Simulation summary

With r²SCAN+rVV10, we obtain for LuNb₆Cl₁₈ (101̄4) [R3̄, #148] (top layer Cl, then Cl, Cl, Cl, Nb and Cl) a work function Φ of 5.70 eV.
With r2SCAN, we obtain for Y₃Mg₂Ir₂PtZn (011) [Amm2, #38] (top layer Mg, then Ir) a work function Φ of 3.72 eV.
With r2SCAN, we obtain for TiV₁₅O₂₄ (010) [P1, #1] (top layer half a plane of O, then half a plane of V, half a plane of O, 2 O and TiV) a work function Φ of 4.40 eV.
Calculations on YRhB₄ (010) [Pbam, #55] (top layer 2 B, then Y) with r2SCAN yield a work function Φ of 4.26 eV.